We ran GGA-PBEsol on CsTlClF2 in Imm2 (remark: doubtful: it includes the strain energy of another functional's geometry) and found that its energy of formation is -1.9 eV per atom.
We ran MS2 on Si4C3Ge in #38 (remark: doubtful: it includes the strain energy of another functional's geometry) and found that its energy of formation is 0.3 eV per atom.
We ran GGA-PBEsol on KNaTa2O6 in #123 and found that its energy of formation is -2.7 eV per atom.
When WB4 in Immm is calculated with r²SCAN, the energy of formation is -0.1 eV per atom.